Calculated properties

amorphous IGZO (In:Zn:Ga = 55:39:6) by DFT (r2SCAN) (remark: a learned potential made the glass) -> static k value 13.681
amorphous Si37.2Al2.8O22.8N37.2 by DFT (r2SCAN) (remark: a learned potential made the glass) -> static k value 7.448
amorphous Si:H (5 at.% H, density 2.219 g/cm³) by DFT (r2SCAN) (remark: a learned potential made the glass) -> static k value 14.715
amorphous Al22.6Si15.7O54.3N7.4 by DFT (r2SCAN) (remark: a learned potential made the glass) -> static k value 6.467
amorphous Si0.585C0.415:H (35 at.% H, density 2.136 g/cm³) by DFT (r2SCAN) (remark: a learned potential made the glass) -> static k value 8.813
amorphous Ta51Mg29Si12Hf8 oxide by DFT (r2SCAN) (remark: a learned potential made the glass) -> static k value 14.209
amorphous Zr79Hf21 oxide by DFT (r2SCAN) (remark: a learned potential made the glass) -> static k value 23.146
amorphous B22.7Zr8.7Si7.4Al2.5O35.8N22.9 by DFT (r2SCAN) (remark: a learned potential made the glass) -> static k value 8.512
amorphous Ba-doped Ta2O5 (17 cation % Ba) by DFT (r2SCAN) (remark: a learned potential made the glass) -> static k value 17.759
amorphous Si21.3Ca11.5B6Y3.8O35.1N22.4 by DFT (r2SCAN) (remark: a learned potential made the glass) -> static k value 9.547
amorphous Si30Sr13.5O22.6N33.9 by DFT (r2SCAN) (remark: a learned potential made the glass) -> static k value 10.120
amorphous Si25.6Mg11.7B6.1O26.1N30.6 by DFT (r2SCAN) (remark: a learned potential made the glass) -> static k value 7.730
amorphous Si33.1Mg8.8O24.4N33.7 by DFT (r2SCAN) (remark: a learned potential made the glass) -> static k value 7.844
amorphous Y/B-doped SiO2 (8 cation % Y and 5 cation % B) by DFT (r2SCAN) (remark: a learned potential made the glass) -> static k value 4.881
amorphous Si-B-Zn-O (cation ratio Si:B:Zn = 63:22:15) by DFT (r2SCAN) (remark: a learned potential made the glass) -> static k value 4.858
amorphous arsenic-tellurium-selenium (50 at.% As, 13 at.% Te and 37 at.% Se) by DFT (r2SCAN) (remark: a learned potential made the glass) -> static k value 13.930